DFT results

SrB2C2 (I4/mcm, #140) by PET-OMAD-S (machine-learned potential) → elastic stiffness constant C44 57.02 GPa, ν_VRH 0.215, aggregate compressional wave velocity VP 8.230 km/s, isotropic aggregate VS 4.961 km/s, Debye temperature (elastic) 721.8 K
ordered HgS0.8Te0.2 (R3m, #160) by Stillinger-Weber (force field) → elastic stiffness constant C44 19.08 GPa, ν_VRH 0.353, aggregate compressional wave velocity VP 3.356 km/s, isotropic aggregate VS 1.599 km/s, Debye temperature (elastic) 179.5 K
Na4OBrI (I4mm, #107) by MACE-MPA-0 (machine-learned potential) → elastic stiffness constant C44 6.66 GPa, ν_VRH 0.249, aggregate compressional wave velocity VP 3.209 km/s, isotropic aggregate VS 1.856 km/s, Debye temperature (elastic) 211.9 K
Sc3Y2Al2N7 (R-3m) by PBEsol → elastic stiffness constant C44 129.6 GPa, ν_VRH 0.239, aggregate compressional wave velocity VP 8.759 km/s, isotropic aggregate VS 5.132 km/s, Debye temperature (elastic) 756.6 K
LaCu2Ga3 intermetallic (P6/mmm, #191) by MACE-MPA-0 (machine-learned potential) → elastic stiffness constant C44 49.20 GPa, ν_VRH 0.273, aggregate compressional wave velocity VP 4.351 km/s, isotropic aggregate VS 2.432 km/s, Debye temperature (elastic) 309.0 K
Pb3SnSe3Te (R3m) by PBEsol → elastic stiffness constant C44 46.86 GPa, ν_VRH 0.261, aggregate compressional wave velocity VP 3.361 km/s, isotropic aggregate VS 1.911 km/s, Debye temperature (elastic) 205.8 K
Ta6CN5 (P-6m2, #187) by PET-OMat-S (machine-learned potential) → elastic stiffness constant C44 174.9 GPa, ν_VRH 0.241, aggregate compressional wave velocity VP 6.437 km/s, isotropic aggregate VS 3.759 km/s, Debye temperature (elastic) 557.4 K
ScAgCuGa (F-43m) by HSE06 → elastic stiffness constant C44 51.12 GPa, ν_VRH 0.372